Crystal  Symmetry  Case  Functional  Remark  Result
iridium(VI) oxide  R-3c  (10-10) face, top layer a half-occupied layer of IrO3, then IrO2.5 (out of IrO3) and IrO3  r2SCAN meta-GGA  -  workfunction 6.5 eV
ordered Mg0.5Zn0.5Se  Pmn21  substitutional Li impurity at the Mg site  r2SCAN+rVV10 with HSE06 band edges  further charges may be stable  luminescence band width at room temperature for capture of an electron by the defect with charge 0 0.39 eV
CsNH2SO3  P21/c  (100) surface, ending in H over O, from the bulk band edges  HSE06 hybrid DFT  -  ionization potential (IP) 7.0 eV
Zn4P6N12S  I-43m  substitutional C impurity at the N site  r2SCAN with HSE06 band edges  -  zero-phonon transition energy for electron capture by the q = 0 defect 3.31 eV; Franck–Condon shift for electron capture at charge 0 0.78 eV; mean phonon energy of the q → q − 1 electron-capture transition with q = 0 97 meV; Huang–Rhys factor S (lower bound, electron capture, q = 0) 8.1; classical barrier for nonradiative electron capture in the 0 charge state 2.06 eV; photoluminescence peak energy for radiative recombination of a conduction-band electron with the defect in charge state 0 2.53 eV
ordered CdSe0.5S0.5  P3m1  native Se interstitial  r2SCAN+rVV10 with HSE06 band edges  -  (+2/+1) double donor level above the valence band 0.13 eV; (+2/+1) double donor level below the conduction band 1.60 eV; (+1/0) donor level above the valence band 0.47 eV; (+1/0) donor level below the conduction band 1.27 eV
FeSO3·3H2O  P21/c  -  r2SCAN+U+rVV10  -  E_exf per unit area 41.5 meV/Å^2; E_exfoliation 53 meV/atom; exfoliation energy of the unrelaxed monolayer 61.8 meV/Å^2; depth of the monolayer valence band maximum below the vacuum level 4.57 eV
La2Ag2O2TeSe  P4mm  N on Se's site  HSE06 hybrid DFT  further charges may be stable  (0/-1) acceptor level above the valence band 0.48 eV; (0/-1) acceptor level below the conduction band 1.56 eV
Pr3OsO7  Cmcm  (001) surface, ending in 2 O over PrOs, from the bulk band edges  r2SCAN meta-GGA  4f levels left out  CBM depth below vacuum 3.8 eV
monoclinic ZrO2  P21/c  interstitial Cr  r2SCAN with HSE06 band edges  further charges may be stable  (+5/+4) transition level above the valence band 0.41 eV; (+5/+4) transition level below the conduction band 4.80 eV; (+4/+3) transition level above the valence band 1.12 eV; (+4/+3) transition level below the conduction band 4.08 eV; (+3/+2) triple donor level above the valence band 2.37 eV; (+3/+2) triple donor level below the conduction band 2.84 eV
gallium monoarsenide  -  v_As-mediated P_As diffusion, 1- charge state  r2SCAN meta-GGA  -  3D migration barrier 2.37 eV; max. E_TS over solute jumps 2.37 eV
In2IrO6  P42/mnm  (100) face, top layer O, then 2 O, from the bulk band edges  r2SCAN meta-GGA  -  ionization potential (IP) 7.0 eV
Hf0.233Zn0.767Rh  Pm-3m  random alloy  r2SCAN meta-GGA  -  E_f -0.7 eV atom⁻¹